DFT results

cubic SrCs<sub>3</sub> (Pm-3m, cubic) by PBEsol+SOC -> density of states N(E) averaged over approximately E<sub>F</sub> ± 0.2 eV 1.290 states/eV per atom, ⟨v<sub>F</sub>⟩ 3.182 10⁵ m/s
cubic Ni<sub>6</sub>FeMn (Fm-3m, cubic) by GGA-PBEsol -> density of states N(E) averaged over approximately E<sub>F</sub> ± 0.2 eV 0.788 states/eV per atom, spin polarisation of the electronic states near the Fermi level -33.58 %, largest local magnetic moment (spin contribution) 3.165 μB
triclinic Sn<sub>5</sub>Si<sub>3</sub> (P1, triclinic), -2.4% equibiaxial strain in (001), other strain components zero by GGA-PBEsol -> density of states N(E) averaged over approximately E<sub>F</sub> ± 0.2 eV 0.268 states/eV per atom, total energy per atom referenced to zero strain 11.69 meV atom⁻¹, average in-plane normal stress (+ tensile, − compressive) -3.230 GPa
B2 CoAl (Pm-3m) by GGA-PBE -> density of states N(E) averaged over approximately E<sub>F</sub> ± 0.2 eV 0.447 states/eV per atom, ⟨v<sub>F</sub>⟩ 3.042 10⁵ m/s
α-Ti, biaxially strained by -0.8% in the (10-10) plane by GGA-PBE -> density of states N(E) averaged over approximately E<sub>F</sub> ± 0.2 eV 1.006 states/eV per atom, ⟨v<sub>F</sub>⟩ 2.697 10⁵ m/s
tetragonal CuGa<sub>2</sub> (P4/mmm, tetragonal), lattice fixed to that of Al<sub>2</sub>Cu by GGA-PBE -> density of states N(E) averaged over approximately E<sub>F</sub> ± 0.2 eV 0.336 states/eV per atom, ⟨v<sub>F</sub>⟩ 10.83 10⁵ m/s
monoclinic AsNiSe<sub>3</sub> (C2/m, monoclinic), under 4.5 GPa by rVV10 -> density of states N(E) averaged over approximately E<sub>F</sub> ± 0.2 eV 0.581 states/eV per atom
cubic AlCu<sub>2</sub>Ru (Fm-3m, cubic) by r²SCAN -> density of states N(E) averaged over approximately E<sub>F</sub> ± 0.2 eV 0.576 states/eV per atom, ⟨v<sub>F</sub>⟩ 3.960 10⁵ m/s
ScAu2 (P6/mmm), at 3 GPa by AM05 -> density of states N(E) averaged over approximately E<sub>F</sub> ± 0.2 eV 0.787 states/eV per atom, ⟨v<sub>F</sub>⟩ 4.325 10⁵ m/s
Heusler Co2MnGa (Fm-3m) by r²SCAN -> density of states N(E) averaged over approximately E<sub>F</sub> ± 0.2 eV 0.655 states/eV per atom, ⟨v<sub>F</sub>⟩ 2.422 10⁵ m/s, spin polarisation of the electronic states near the Fermi level 17.64 %, largest local magnetic moment (spin contribution) 3.030 μB; vs experimental value: ordered moment = 3 μB (L21, for Mn)
Zr3TeSe3S2 (R3), on the lattice of Pt3TeSe3S2 by GGA-PBEsol -> density of states N(E) averaged over approximately E<sub>F</sub> ± 0.2 eV 0.283 states/eV per atom
cubic Rh<sub>3</sub>YB (Pm-3m, cubic), lattice fixed to that of LaRh<sub>3</sub>B by GGA-PBEsol -> density of states N(E) averaged over approximately E<sub>F</sub> ± 0.2 eV 0.746 states/eV per atom
Co3Ni4Fe (P2/m) by GGA-PBE -> density of states N(E) averaged over approximately E<sub>F</sub> ± 0.2 eV 1.121 states/eV per atom, spin polarisation of the electronic states near the Fermi level -71.73 %, largest local magnetic moment (spin contribution) 2.706 μB
cubic BiAgPd<sub>2</sub> (Fm-3m, cubic) by GGA-PBE -> density of states N(E) averaged over approximately E<sub>F</sub> ± 0.2 eV 0.397 states/eV per atom, ⟨v<sub>F</sub>⟩ 7.191 10⁵ m/s, Hill shear modulus 24.79 GPa, VRH Young's modulus 68.99 GPa, C11 119.6 GPa, C12 99.40 GPa
rhombohedral CuW (R-3m, rhombohedral) by PBE+SOC -> density of states N(E) averaged over approximately E<sub>F</sub> ± 0.2 eV 0.561 states/eV per atom, ⟨v<sub>F</sub>⟩ 5.690 10⁵ m/s
hexagonal Zr<sub>3</sub>C<sub>2</sub> (P6<sub>3</sub>/mmc, hexagonal), under 8 GPa by DFT-LDA -> density of states N(E) averaged over approximately E<sub>F</sub> ± 0.2 eV 0.216 states/eV per atom